Simulation summary

At the GGA-PBEsol level, LaPt₂ (Fd3̄m, cubic) (at the lattice parameters of YPt₂) shows a nearest-neighbor distance averaged over all atoms of 2.840 Å and a mean La-site bond distance (CN = 16) of 3.184 Å.

According to GGA-PBEsol, AgPt (P3̄m1, trigonal) (at the lattice parameters of AgAl) has a nearest-neighbor distance averaged over all atoms of 2.778 Å and a mean Pt-site bond distance (CN = 12) of 2.841 Å.

According to r²SCAN, antifluorite Rb2Te (Fm-3m) (-3% uniaxial strain along [001], other dimensions held) has a nearest-neighbor distance averaged over all atoms of 3.669 Å, a minimum first-shell coordination distance d_min of Rb of 3.669 Å and a d_max from Rb to its first coordination shell of 3.669 Å.

At the GGA-PBEsol level, GaCuS₂ (P3m1, trigonal) (at the lattice parameters of ScCuS₂) shows a nearest-neighbor distance averaged over all atoms of 2.289 Å and a mean Ga-site bond distance (CN = 6) of 2.540 Å.

At the GGA-PBEsol level, CaRh₂P₂ (I4/mmm, tetragonal) (at the lattice parameters of BaRh₂P₂) shows a nearest-neighbor distance averaged over all atoms of 2.550 Å and a mean Ca-site bond distance (CN = 20) of 3.581 Å.

At the PBE+D3(BJ) level, GeSiC2 (P-6m2) (+0.75% shear strain between [11-20] and [0001]) shows a nearest-neighbor distance averaged over all atoms of 1.827 Å, a minimum first-shell coordination distance d_min of Si of 1.827 Å and a d_max from Si to its first coordination shell of 1.827 Å.

According to GGA-PBEsol, AlB2-type magnesium diboride ((112̄0) plane strained biaxially by -2.4%, remaining dimensions unchanged) has a nearest-neighbor distance averaged over all atoms of 1.968 Å, a minimum first-shell coordination distance d_min of Mg of 2.422 Å and a d_max from Mg to its first coordination shell of 2.452 Å.

According to GGA-PBEsol, HfNb2N3 (I4/mmm) (on the lattice of HfZr2N3) has a nearest-neighbor distance averaged over all atoms of 2.205 Å and a mean Nb-site bond distance (CN = 6) of 2.287 Å.